With PET-MAD-S 1.6 (machine-learned potential), we obtain for InN4Sc3 in C2/m, monoclinic (C2/m ordering, 42% unlike pairs) a relative energy taking the C2/m atomic ordering with 46% unlike-species pairs as zero of 2.659 meV per atom.
With r2SCAN+rVV10, we obtain for C4Ta3W in P-1, triclinic (C2/m ordering, 42% unlike pairs) (remark: doubtful: it includes the strain energy of another functional's geometry) a relative energy taking the C2/m atomic ordering with 46% unlike-species pairs as zero of 6.018 meV per atom.